Computed values

PBEsol on HSE06 geometries predicts that Pd(Ti) in antiferrodistortive SrTiO₃ (charge -2, spin 1, about Ci symmetry, nucleus: Pd with 6 O at 2.12 Å, part of the defect and with the most spin) (remark: some of the distortion may be the host's own) has a Voronoi atomic spin population ρ of 1.190 electrons.
r2SCAN on HSE06 geometries predicts that an Y(Hf)-Cuᵢ pair in monoclinic HfO₂ in P2₁/c (charge -1, spin 1/2, about C1 symmetry, nucleus: Hf with 7 O at 2.02 to 2.32 Å and 1 Cu at 2.57 Å, 2.57 Å from the atom with the most spin) (remark: this charge is never the stable one) has a Voronoi atomic spin population ρ of 0.141 electrons.
PBEsol on HSE06 geometries gives Cuᵢ in diamond cubic Si in Fd3̄m (charge 0, spin 1/2, about Td symmetry, nucleus: Si with 4 Si at 2.35 to 2.36 Å, 9.73 Å from the atom with the most spin, mean of 12 alike) (remark: probably depends on the cell's size) a Voronoi atomic spin population ρ of 0.005 electrons.
HSE predicts that a C(Ge)-N(Ge) pair in diamond-cubic Ge (at the measured lattice, charge -2, spin 1/2, about C1 symmetry, nucleus: Ge with 3 Ge at 2.49 to 2.54 Å, 3.22 Å from the atom with the most spin) (remark: probably depends on the cell's size) has a Voronoi atomic spin population ρ of 0.135 electrons, a s-orbital spin population in the atom's PAW sphere of 0.039 electrons, a p-orbital spin population in the atom's PAW sphere of 0.049 electrons and a d-orbital spin population in the atom's PAW sphere of 0.001 electrons.
DD-PBE0 on HSE06 geometries predicts that Li on Ga's site next to interstitial H in beta-Ga2O3 in C2/m (charge +1, spin 1, on the Ga site with 4 O at a mean 1.84 Å, about Cs symmetry, nucleus: Ga with 4 O at 1.82 to 1.89 Å, 1.89 Å from the atom with the most spin, mean of 2 alike) has a Voronoi atomic spin population ρ of -0.006 electrons.
r2SCAN on HSE06 geometries predicts that a Ga(Si)-O(C) pair in 4H-SiC (4H polytype, charge 0, spin 1/2, on the hexagonal site of Si and the quasi-cubic site of C, about C1 symmetry, nucleus: Si with 4 C at 1.88 to 1.89 Å, 2.9 Å from the atom with the most spin) has a Voronoi atomic spin population ρ of 0.028 electrons.
PBEsol on HSE06 geometries predicts that a B(Si)-N(O) pair in tetragonal HfSiO₄ in I4₁/amd (charge +3, spin 1/2, about C1 symmetry, nucleus: Hf with 8 O at 2.00 to 2.43 Å, 3.32 Å from the atom with the most spin) has a Voronoi atomic spin population ρ of 0.020 electrons.
PBEsol on HSE06 geometries gives Fe on Ge's site in rutile GeO2 in P42/mnm (charge +1, spin 3/2, about D2h symmetry, nucleus: Fe with 6 O at 1.84 to 1.88 Å, part of the defect and with the most spin) (remark: not a gapped ground state in this method) a Voronoi atomic spin population ρ of 2.007 electrons.
r2SCAN on HSE06 geometries gives Hf(C) in cubic diamond (C) (charge +1, spin 1/2, about Cs symmetry, nucleus: Hf with 12 C at 1.89 to 2.66 Å, part of the defect, 1.89 Å from the atom with the most spin) a Voronoi atomic spin population ρ of 0.125 electrons.
HSE predicts that an Al(Hf)-F(O) pair in ordered Hf₀.₅Zr₀.₅O₂ in Pc (polar orthorhombic phase, Hf and Zr in alternate (001) planes, charge +1, spin 1/2, on the O site with 2 Hf and 1 Zr at a mean 2.11 Å, about C1 symmetry, nucleus: Al with 5 O at 1.84 to 1.96 Å, part of the defect, 1.96 Å from the atom with the most spin) (remark: a lower, rearranged state exists) has a Voronoi atomic spin population ρ of -0.008 electrons, a s-orbital spin population in the atom's PAW sphere of -0.003 electrons, a p-orbital spin population in the atom's PAW sphere of -0.005 electrons and a d-orbital spin population in the atom's PAW sphere of -0.001 electrons.
PBEsol on HSE06 geometries gives Co on Zr's site in monoclinic ZrO2 in P21/c (charge -2, spin 3/2, about C1 symmetry, nucleus: Co with 6 O at 2.06 to 2.32 Å, part of the defect and with the most spin) a Voronoi atomic spin population ρ of 2.603 electrons.
PBEsol on HSE06 geometries gives a F(O)-F(O) pair in α-Al₂O₃ in R3̄c (charge +1, spin 1/2, about C2 symmetry, nucleus: F with 2 Al at 1.80 to 1.86 Å, part of the defect, 2.38 Å from the atom with the most spin, mean of 2 alike) (remark: this charge is never the stable one) a Voronoi atomic spin population ρ of 0.120 electrons.